Formula & Symmetry & System & Method & Specific surface energy [J/m²] \\
\hline
CdSnO$_3$ & #62 & (100) facet, 11.2 Å thick film & MACE-MPA-0+D3(BJ) (machine-learned potential) & 1.5 \\